| Crystal | Space group | System | Method | Result | measured |
|---|---|---|---|---|---|
| GaAuCa | Pnma | (101)-oriented surface | r2SCAN meta-GGA | surface energy γ 0.74 J/m2 | - |
| beryllium carbonate (BeCO3) | R-3c | - | r2SCAN meta-GGA | formation energy from the elements -1.79 eV atom⁻¹ | BeCO3 (phase not stated): formation enthalpy -245 kcal/mol (298.15 K) |